DFT results

Formula & Symmetry & Case & measured & Method & Result \\
\hline
LuBeScHfO6 & P21 & - & - & MPB, on r²SCAN with the gap of HSE06 & shortest wavelength at which a waveguide's dispersion is anomalous 547 nm \\
Cu₂ZnNiO₄ & P2/c & - & - & r²SCAN+U & shear modulus 63 GPa; Young's modulus 168 GPa \\
PbCuOSe & P4/nmm & wavelength: 555, thickness: 200 & - & DFT (PBEsol) & yellowness b* -6; chroma C* 9; share of sunlight that a flat surface absorbs 67 %; transmittance of daylight through a film 200 nm thick 7 %; width of the hyperbolic range of photon energy 0.00 eV; contrast of the reflectance between polarisations at 555 nm 4 points \\
TlAlSiO₄ & P6₃ & - & - & DFT (r2SCAN) & density 5.10 g/cm³; cohesive energy 5.81 eV/atom \\
cadmium selenide (CdSe) & Pa3̄ & (111) facet & - & DFT (r2SCAN) & surface energy 0.34 J/m2 \\
Bi2SnS4 & Pnma & gap: HSE06 & - & Meep, on r²SCAN with the gap of HSE06 & mask's difference in best focus between two pitches 12.1 nm; contrast of the mask's dense lines 92.7 % \\
Cs2Rb4Mn2O5 & P42/mnm & (111) surface & - & r²SCAN+U & surface energy 0.24 J/m2 \\
FeCr2Te4 & C2/m & (40-1) surface & - & DFT (r2SCAN) & work function 4.54 eV \\
CuHg₂AlTe₄ & I4̄2m & (001) facet & - & DFT (r2SCAN) & surface energy 0.21 J/m2 \\
silicon dicarbodiimide (Si(CN₂)₂) & Pn3̄m & - & - & rev-vdW-DF2 & net magnetic moment 0.00 μB/atom \\
nickel beryllide (NiBe) & Pm3̄m & - & density = 6.25 g/cm³ (B2) & DFT (r2SCAN) & density 6.49 g/cm³; cohesive energy 4.68 eV/atom; states at Fermi level 0.529 per eV per atom \\
AgAlO2 & P63/mmc & - & - & DFT (r2SCAN) & formation energy -2.18 eV/atom \\
chromium diboride (CrB₂) & R3̄m & spin-orbit: if heavy & - & phonons alone in r²SCAN, at 300 K & phonon-limited resistivity at 300 K in r2SCAN, with any correction for spin-orbit coupling 12.34 μΩ cm; mean free path of electrons at 300 K in r2SCAN, with any correction for spin-orbit coupling 9.2 nm \\
CaMg₃Al₂Te₇ & P1 & - & - & DFT (r2SCAN) & net magnetic moment 0.00 μB/atom \\
NbMoCH & P4/mmm & - & - & DFT (r2SCAN) & shear modulus 178 GPa; Young's modulus 441 GPa \\
Ni3P2 & C2/m & (201) surface, no spin & - & DFT (r2SCAN) & surface energy 0.95 J/m2 \\
Nb₁₉Ge₅ & P3̄ & (022̄1) facet & - & DFT (r2SCAN) & surface energy 2.26 J/m2 \\
CrB-type manganese monoboride & - & - & MnB (orthorhombic, Pnma): density = 6.45 g/cm³ (298 K) & DFT (r2SCAN) & density 6.54 g/cm³; energy above competing phases 11 meV/atom; cohesive energy 5.17 eV/atom; states at Fermi level 0.31 per eV per atom \\
MgTi3N & Pm-3m & - & - & DFT (r2SCAN) & volume 14.6 Å³/atom \\
Cu₂NiTiO₄ & C2/c & double counting: following, bands: r2scan, kelvin: 600, wavelength: 633 & - & r²SCAN+DMFT at 600 K with no U on the anions & gap of the paramagnet in DMFT's optics 1.7 eV; reflectance at 633 nm by DMFT 27 %; absorption coefficient at 633 nm by DMFT 4.7 per μm; photon energy at which an insulator's absorption reaches 5 per μm by DMFT 2.0 eV; solar absorptance of a 200 nm film by DMFT 40 % \\
VBO₄ & I4̄ & carriers: holes & - & a thermal average over PBEsol's bands (fitted to HSE06's, with spin-orbit coupling) & holes' conductivity mass on HSE06's bands 3.433 mₑ \\
MgNiRhAl₅ & P31m & - & - & DFT (r2SCAN) & formation energy -0.51 eV/atom \\
Fe₅O₇ & F4̄3m & - & - & r²SCAN+U & volume 13.1 Å³/atom \\
zinc metasilicate (ZnSiO₃) & Pbcn & - & ZnSiO3 (amorphous): density = 3.86 g/cm³ (glass) & DFT (r2SCAN) & density 4.19 g/cm³; cohesive energy 5.39 eV/atom \\